Crystal; Space group; Theory; Remark; Result
RbTlSe; R3m; r²SCAN; -; hole mass (harmonic mean over directions) 0.941 m_e
LuScIn₂N₄; R3̄m; GGA-PBEsol; -; "hole mass (harmonic mean over directions) 0.395 m_e; shear modulus (Hill average) 103.2 GPa; Young's modulus (Hill average) 261.9 GPa; elastic constant C11 367.5 GPa; elastic constant C12 113.3 GPa"
MgHgSn₂P₄; I4̄; GGA-PBEsol; -; "hole mass (harmonic mean over directions) 0.206 m_e; shear modulus (Hill average) 27.94 GPa; Young's modulus (Hill average) 73.07 GPa; elastic constant C11 87.30 GPa; elastic constant C12 51.95 GPa"
MgZnSi₂P₄; I4̄; r²SCAN; -; "hole mass (harmonic mean over directions) 0.333 m_e; energy of mixing from MgSiP2 and ZnSiP2 in the I-42d structure 16.05 meV/atom"
CaFeBiHfO₆; R3; GGA-PBEsol; not the ground state; "hole mass (harmonic mean over directions) 2.196 m_e; shear modulus (Hill average) 45.96 GPa; Young's modulus (Hill average) 124.1 GPa; elastic constant C11 237.2 GPa; elastic constant C12 133.2 GPa; elastic constant C13 97.77 GPa"
Sr₂CaMg₆Sb₆; P3̄1m; r²SCAN; -; "hole mass (harmonic mean over directions) 0.260 m_e; highest zone-centre vibration of the computed cell 256.1 cm⁻¹; energy of mixing from CaMg2Sb2 and SrMg2Sb2 in the P-3m1 structure 3.687 meV/atom"
YScV₂O₈; I4̄; GGA-PBEsol; doubtful; hole mass (harmonic mean over directions) 1.862 m_e
CsKAuSb; Ama2; GGA-PBEsol; doubtful; hole mass (harmonic mean over directions) 1.260 m_e
AlInGa₄PAs₅; Pmm2; TASK; -; hole mass (harmonic mean over directions) 0.188 m_e
RbK₄AgO₂Te; P4/mmm; AK13; doubtful; hole mass (harmonic mean over directions) 3.560 m_e
Pb4CdS5; R-3m; r²SCAN; -; hole mass (harmonic mean over directions) 0.258 m_e
Na2TlPO4; Imm2; r²SCAN; -; hole mass (harmonic mean over directions) 1.086 m_e
HgMg3STe3; Amm2; GGA-PBEsol; -; hole mass (harmonic mean over directions) 0.289 m_e
Ba₃InO₄F; I4/mcm; vdW-DF3-opt2; doubtful; hole mass (harmonic mean over directions) 2.364 m_e
Sn₆SiO₈; F4̄3m; r²SCAN; doubtful; hole mass (harmonic mean over directions) 1.489 m_e
Rb₃KBr₄F₄; Amm2; r²SCAN; -; "hole mass (harmonic mean over directions) 2.055 m_e; highest zone-centre vibration of the computed cell 291.6 cm⁻¹; energy of mixing from KBrF and RbBrF in the I4/mmm structure 3.637 meV/atom"
TlRhF₆; R3̄; r2SCAN+SOC; doubtful; hole mass (harmonic mean over directions) 7.476 m_e
K₂Li₂SnTe₄; Fmm2; r2SCAN+D3(BJ)-ATM; -; hole mass (harmonic mean over directions) 0.705 m_e
Ca2RuH6; Fm-3m; GGA-PBEsol; doubtful; hole mass (harmonic mean over directions) 8.372 m_e
Cd₂Al₂O₅; R3m; LDA; -; hole mass (harmonic mean over directions) 2.519 m_e
Pb₄SnS₄Se; R3̄m; r²SCAN; doubtful; hole mass (harmonic mean over directions) 0.121 m_e
AuAlSnS₄; I4̄; optB86b-vdW; -; hole mass (harmonic mean over directions) 0.413 m_e
Li₂Mg₂AlGaO₆; C2; LAK; doubtful; hole mass (harmonic mean over directions) 1.313 m_e
Al3P2As; P3m1; LDA+SOC; -; hole mass (harmonic mean over directions) 0.315 m_e